Computed values

At the rev-vdW-DF2 level, the reaction H2* → 2 H* on Mo(321) precovered with 1.8 PhEt per nm² (1.67 nm² cell, PhEt: ethylbenzene) (remark: this method missed its lab check on clean surfaces' barriers) shows an E_a of the reverse step, with the products adsorbed apart as the reference of 1.17 eV and a transition-state energy relative to the gas-phase reactant of -0.32 eV.

According to HSE06 on r²SCAN geometries, an O atom (bonded to 3 In and 1 Ga; 3.30 Å from the defect) at an O vacancy with two H 2.1 and 4.1 Å away (charge +2; as one H on metal and a hydroxyl; the missing O was bonded to 1 In and 2 Ga; the metals nearest to the vacant site are Ga at 2.4 Å, In at 2.5 Å, Ga at 2.6 Å, In at 3.2 Å and In at 3.3 Å) in amorphous In-Ga-Zn-O (In:Ga:Zn = 3:2:1) (remark: such values missed their lab check; a learned potential made the glass) has a ¹⁷O NMR quadrupolar coupling parameter C_Q of -2.50 MHz.

At the DFT-r2SCAN level, an In atom (bonded to 5 O at 2.08 to 2.22 Å) in amorphous In-Ga-Zn-O (In:Ga:Zn = 1:1:4) (defect-free quenched configuration #5) (remark: such values missed their lab check, which had only other elements; a learned potential made the glass) shows a quadrupole coupling constant C_Q of ¹¹⁵In of -206 MHz and an asymmetry parameter of the nuclear quadrupole interaction of 0.40.

At the PBEsol at r²SCAN's lattice level, the Si_{Hf}–V_{Hf} complex in hafnium zirconate (No. 7) (polar orthorhombic phase, alternating Hf and Zr (001) layers, charge state -4, C1 symmetry) shows a shortest Si–O bond length at the defect of 1.594 Å.

At the HSE06-D3(BJ)//r²SCAN+rVV10 level, the etch step F(g) → F (on its neighbour Si), with the surface's Si-Si (the named bond) parted (the first reaction of F• near the Si-Si dimer bond of (*Si)2(*SiCl)SiCl) on Si(100)-(2×1):Cl with one Cl on each dimer atom (surface area of 1.18 nm² per cell) (remark: this method missed its lab check on barriers; a barrierless path may exist; a lower path may exist; another bond may react more easily; its electronic state is in doubt; semilocal DFT tends to lower or remove radicals' barriers; the etchant has already bound at the start; the saddle covers only part of the step; the saddle may be that of another motion) shows a reverse barrier of 1.68 eV.

At the r²SCAN molecular dynamics level, the recoil ejection of Si(NH2) from the surface of amorphous Si₂N₂O with 1.7 NH₂, 3.4 OH and 3.4 NH per 100 Å² (outward-normal kick to the whole Si(NH₂) group, 2 Si-O and 1 Si-N bonds to the surface, Si 2.33 Å below the highest atom, 1.18 nm² cell, 0 K) (remark: not checked against measurements; a weaker kick sends it skimming sideways, and might free it in the end; a learned potential made the glass; the threshold for a recoil of one of its atoms alone could be quite different) shows a minimum recoil energy for ejection of 21.0 eV and a threshold recoil energy normalized to the frozen-atom removal energy of 1.46.

At the r²SCAN on HSE06 geometries level, Ag_{Ga} in gallium(III) nitride (charge -1, spin 1/2, about C3v symmetry, nucleus: N with 3 Ga at 1.92 to 1.93 Å and 1 Ag at 2.14 Å, with the most spin) shows a C_Q(¹⁴N) of 1.84 MHz and a Voronoi spin population of the atom of 0.372 electrons.

According to r²SCAN ΔSCF on r²SCAN+rVV10 geometries, a surface N atom (bonded to 3 Al, and to Hf of the adsorbate; 0.1 Å above the adsorbate-free surface's top heavy atom) beside adsorbed HfCp(NMe2)3 (with a ligand detached from its metal) on clean AlN(101̄0) (surface coverage 0.59 nm⁻²) (remark: its lab check passed, but had no case like this; partly dissociated, with a bond stretched by over 18%; at best metastable, as a reacted form is lower) has a XPS chemical shift of N 1s from the substrate component of -0.33 eV, an initial-state contribution to the N 1s core-level shift relative to the substrate peak of -0.18 eV and a screening component of the substrate-referenced nitrogen 1s binding-energy shift of -0.15 eV.

At the transition-state theory on r²SCAN+rVV10 level, Bi_1 on W(100) (remark: this method missed its lab check on barriers; the slab's magnetism may be an artefact) shows a site-to-site jump frequency per path along the second-easiest direction at 25 °C of 5e-09 s⁻¹, a site-to-site jump frequency per path along the second-easiest direction at 100 °C of 7.2e-05 s⁻¹, a site-to-site jump frequency per path along the second-easiest direction at 250 °C of 4.0 s⁻¹ and a site-to-site jump frequency per path along the second-easiest direction at 400 °C of 1700 s⁻¹.

According to rev-vdW-DF2 on r²SCAN+rVV10 geometries, the reaction Ga-O + H2O → Ga-OH + H-O of one molecule with one Ga-O bond in amorphous phase of InGaZnO₄ (lowest among the bonds of this kind examined) (remark: barely checked against measurements; a learned potential made the glass; probably about 0.2 eV too low, to judge by coupled cluster on molecules; the search is unsure in glasses with a metal; the molecule may have easier ways to react; a higher saddle may lie on the way) has an energy of the activated complex relative to the free gas and the bare glass of -0.01 eV.

At the PBE0-D3(BJ) on r²SCAN+rVV10 geometries level, the reaction Si-O + H2 → Si-H + H-O of one molecule with one Si-O bond in SiOₓ glass (x = 1.75, simulated as Si₄₀O₇₀) (one site chosen for a low TS energy: bond length 1.65 Å, Si under attack bound to 2 O and 2 Si, departing O bound to 2 Si, ∠Si–O–Si = 146°) (remark: barely checked against measurements; the glass is a bond-switching model; probably about 0.2 eV too low, to judge by coupled cluster on molecules) shows an energy of the activated complex relative to the free gas and the bare glass of 1.75 eV and an energy barrier relative to the most stable pre-reaction complex at the bond of 1.86 eV.

According to HISS, the Al_{Ge}–Ga_{Ge} complex in germanium (spin magnetic moments of 1 and 0 μB in charge states -1 and -2, respectively) (remark: the pair isn't bound at some charges; such values missed their lab check) has a vertical emission energy for recombination of a conduction band electron with the defect in charge state -1 of 0.44 eV and a vertical hole photoionization energy of the defect in charge state -1 of 0.63 eV.

At the r²SCAN molecular dynamics level, the recoil ejection of HfCl from the surface of hydroxylated monoclinic HfO2(001), with 7.6 bridging OH per nm², then modified (OH replaced by Cl: 0.9 per nm²) (kick along the outward normal to the group HfCl as a whole with ligands that it shared with its neighbours, which has 5 Hf-O and 1 Cl-Hf bonds to the surface and whose Hf lies 1.80 Å below the highest atom, 1.06 nm² cell at 0 K, one trajectory after a recoil of 18.21 eV) (remark: may be off, as the trajectory didn't conserve energy well) shows a rise in potential energy 13.3 fs into the simulation of 1.78 eV, a rise in potential energy 26.8 fs into the simulation of 3.67 eV, a rise in potential energy 41.8 fs into the simulation of 5.48 eV, a rise in potential energy 59.8 fs into the simulation of 8.18 eV, a rise in potential energy 80.8 fs into the simulation of 10.67 eV and a rise in potential energy 107.8 fs into the simulation of 12.15 eV.

According to PBEsol + Landauer transport, Mo at the Σ5 (210)[001] symmetric tilt grain boundary in fcc Cu (substituting for Cu, 3.5 solute atoms per nm²) (remark: the same calculation in r2SCAN missed its lab check on pure metals' clean boundaries; what a magnetic solute adds depends strongly on the functional; the functionals differ on the solute's moment; may not be converged; its magnetic state is unsure) has a RA of the spin-up channel alone of 1.54 fΩ m² and an AR_↓ of 1.54 fΩ m².

According to r²SCAN+rVV10, a V_S–H complex near the a-Al₂O₃/1L-MoS₂ interface (located in the single layer of MoS₂, 1.5 Å off interface #1) (remark: one site in one model; a broken-symmetry spin state; not checked against measurements) has a binding energy (positive if bound) relative to interstitial H 1.0 Å into the amorphous Al2O3 (Fermi level at the CBM of monolayer MoS2) of 0.44 eV.

According to DFT-r2SCAN, a Si dangling bond (backed by one Ge, one O and one Si) with B in place of the Si near the interface of HfO2/SiO2 on Si0.5Ge0.5(001) strained to Si (d = 0.6 Å into Si₀.₅Ge₀.₅, measured from interface 1 (SiO₂ on the upper (001) face of Si₀.₅Ge₀.₅)) (remark: one site in one model; shallow levels aren't counted) has an equilibrium defect charge state across the full band gap of Si₀.₅Ge₀.₅ of 0.00 e.

At the LAK on r²SCAN geometries level, heavily doped InGaZnO₄ (R3m) in which 1.4×10²¹ vanadium atoms per cm³ replace 11.1% of the zinc atoms (crystalline, separate Ga and Zn layers, periodic dopants (q = 0), undoped r2SCAN cell, w/o SOC) (remark: not checked against measurements) shows a vanadium character of the conduction band edge of 0.6 % and a conduction-band-edge spin splitting ΔE_c (minority − majority) of 0.013 eV.

According to RPBE on r²SCAN geometries, Zn migration by the vacancy mechanism in Ni3Si (Pm-3m) (on Ni's site, paired with a vacancy of Ni) (remark: not checked against measurements; an upper bound; activation energies built on it missed their lab check) has a migration barrier in all three dimensions of 0.91 eV and an E_saddle,max (solute hops) − E_min (solute–vacancy pair) of 0.53 eV.

According to r²SCAN on HSE06 geometries, the Al_{La}–N_{O} complex in hexagonal lanthanum(III) oxide (charge 0, spin 1/2, on the O site with 6 La at a mean 2.73 Å, about Cs symmetry, nucleus: O with 4 La at 2.36 to 2.48 Å, 4.75 Å from the atom with the most spin) (remark: this charge is never the stable one; in a test radical the isotropic part was over 25% off the all-electron value) has an isotropic ¹⁷O hyperfine constant A_iso of -10.2 MHz and an axial component of the ¹⁷O hyperfine tensor, (A∥ − A_iso)/2 of -3.69 MHz.

At the ωB97M-V/C-PCM//B3LYP-D4 level, Si nitride Si-N bond cleavage by OH⁻ (Si(NH₂)₂(OH)-NHSiH₃ cluster, aqueous phase) (extra explicit waters: 4, etchant: 1 M, mechanism: associative) (remark: this method missed its lab check) shows a ΔG for forming the fourth intermediate, an adduct, from the isolated reactants at 25 °C of 40.2 kJ mol⁻¹, a Gibbs free energy of the fifth intermediate (adduct) relative to the separated reactants at 25 °C of 45.6 kJ mol⁻¹, a TS6 Gibbs energy vs. free reactants (Si-N bond rupture, 25 °C) of 45.5 kJ mol⁻¹ and a relative Gibbs energy of the post-reaction complex (25 °C, separated reactants as zero) of -23.8 kJ mol⁻¹.

At the HISS level, Rh on Ga's site in zinc-blende GaP (F-43m) (net spin 1 μB at charge +1 and 0 μB at charge 0) (remark: the spin is unsure; a lower electronic state was found; such values missed their lab check) shows a photoluminescence linewidth at 0 K for recombination of a valence-band hole with the defect in charge state 0 of 0.16 eV.

At the BEEF-vdW on rescaled rev-vdW-DF2 geometries level, Rh occupying a single Al vacancy 2.7 Å below the γ-TiAl(110) surface with Al termination (indices in the basis of the four-atom cell's lattice vectors) (remark: the same calculation in rev-vdW-DF2 missed its lab check on pure metals) shows an energy to replace one aluminum atom with rhodium using the elemental solids as reservoirs of -0.62 eV and a ΔE_seg (this site minus the equivalent site at 5.5 Å depth) of -0.07 eV.

According to DFT-PBEsol, randomly placed F atoms on Ir sites in IrAl (No. 221) (defect-to-lattice-site ratio 6.1:100, corresponding to 12% of the iridium positions) (remark: many defects may have changed form on relaxing; not fully relaxed) has a root-mean-square displacement of atoms from their ideal lattice positions of 0.27 Å and a maximum principal strain of any cell against the equal-volume ideal crystal, uncertainty up to 2 percentage points of 0.7 %.

At the LAK ΔSCF on r²SCAN geometries level, an In atom (neighbours O at 2.07, 2.14, 2.14 and 2.21 Å; H at 1.84 Å; nearest metal Ga at 2.98 Å; 1.84 Å from the defect) at interstitial H (charge -1; as H on metal; nearest metals In at 1.8 Å, In at 2.3 Å, Ga at 2.4 Å, Ga at 2.7 Å and Ga at 3.1 Å) in amorphous In-Ga-Zn-O (In:Ga:Zn = 1:3:2) (remark: not checked against measurements; a learned potential made the glass; usually not the lowest form at this charge; includes a lasting rearrangement of the glass; without the cell's charged background, about 0.2 eV higher per unit of positive charge) shows an In 3d chemical shift in binding energy, referenced to the average of all In sites in the defect-free film of -0.16 eV.

At the r²SCAN on HSE06 geometries level, Mg_{B} in h-boron nitride (at the measured lattice, charge +1, spin 1, about C3v symmetry, nucleus: B with 3 N at 1.44 Å, 3.75 Å from the atom with the most spin, mean of 6 alike) shows a ¹¹B quadrupolar coupling constant C_Q of 3.75 MHz and a Voronoi spin population of the atom of 0.004 electrons.

According to rev-vdW-DF2//r²SCAN+rVV10, the reaction 1/2 H2(g) → H(surface) on H-adsorbed Ag(111) (θ = 13.9 H/nm², initially adsorbate-free surface) (surface area of 0.86 nm² per cell) (remark: r2SCAN+rVV10 missed its lab check) has an avg. reaction energy, zero to current coverage of 0.26 eV and an avg. reaction energy, initial coverage 10.4 nm⁻², final coverage as stated of 0.48 eV.

At the RPBE on rescaled r²SCAN geometries level, a free-standing 1.95 nm thick (100) film of titanium monosilicide (No. 62) (24 atomic layers thick, Ti surface and Si subsurface layers on each side, 0.86 Å apart before relaxation) shows a density of states at the Fermi level of 0.390 states/(eV atom).

According to optB88-vdW on rev-vdW-DF2 geometries, an ordered monolayer of the amine C4H11N (R-NH2 → RNH2*, R = butyl) on bare tetragonal SrTiO3(001), TiO2-ended (3.3 molecules per nm², 1 per cell) (remark: this kind of calculation missed its lab check; such changes were mostly too negative) has a change in work function after coating, taken as the vacuum-level step with band bending neglected of -2.12 eV.

At the PBEsol on HSE06 geometries level, the B_{Si}–C_{Si} complex in 4H-carborundum (No. 186) (4H polytype, charge 0, spin 1/2, on the quasi-cubic site of Si and the quasi-cubic site of Si, about C1 symmetry, nucleus: Si with 4 C at 1.86 to 1.92 Å, 1.92 Å from the atom with the most spin) (remark: the isotropic part lacks core polarization) shows a Si-29 contact hyperfine constant of 22.3 MHz and an anisotropic ²⁹Si hyperfine constant b (A∥ = a + 2b) of 0.98 MHz.

At the rev-vdW-DF2 level, the reaction IrH(PF3)4* → IrH(PF3)3* + PF3* on Ir(111) precovered with 5.0 P per nm² (1.61 nm² cell) shows an Ir-P bond length in the transition state (breaking bond) of 2.54 Å, a transition-state imaginary-mode wavenumber with immobile slab atoms, sign dropped of 83 cm-1, a total net Bader charge of the adsorbed species in the TS geometry of 0.26 e and a ZPE(TS) − ZPE(reactant state) of -0.03 eV.

According to r²SCAN on r²SCAN+rVV10 geometries, a C atom (bonded to 2 H, N and C; one of 4 alike) of intact adsorbed Zr(NEtMe)4 on dried a-SiO₂ with strained, exposed Si atoms and 1.4 free OH groups per nm² (surface coverage 0.69 nm⁻²) (remark: one small patch, and a learned potential made the glass; the surface is metastable, as it has a lower form; at best metastable, as a reacted form is lower) has an initial-state Bader charge of C (no core hole) of 0.40 e, a Q_Bader of C (final state, incl. core-hole charge) of -0.72 e, a Bader electrons gained by the adsorbate upon core-hole creation (overestimates the charge transfer) of 0.07 and a difference between the highest and lowest initial-state C 1s shifts of like atoms of 0.16 eV.

According to binary-encounter-Bethe (BEB) theory on G0W0 levels//ωB97X-D3(BJ), gaseous Se(NH2) (name: amidoselenium) (remark: not checked against measurements) has an electron energy at which the ionization cross section peaks of 62 eV.